1. hydroxylated α-cristobalite SiO$_2$(101) (single silanols, 4.9 OH/nm²), reaction O-Ta(NMe2)3(OH)* + H2O → O-Ta(NMe2)2(OH)2* + HNMe2 (co-reactant's ligand exchange; following O-H* + Ta(NMe2)5 → O-Ta(NMe2)4* + HNMe2 and then O-Ta(NMe2)4* + H2O → O-Ta(NMe2)3(OH)* + HNMe2; the grafted Ta is bonded to one O of the surface), 1.63 nm² cell: HSE06-D3(BJ)//r²SCAN+rVV10 (remark: not checked against measurements) adsorption energy before reaction (negative if bound) -0.92 eV, reaction energy (from the separated reactants to the separated products) -0.47 eV, reaction energy (from the separated reactants to the adsorbed products, before desorption) -1.46 eV, desorption energy of the gaseous product 0.98 eV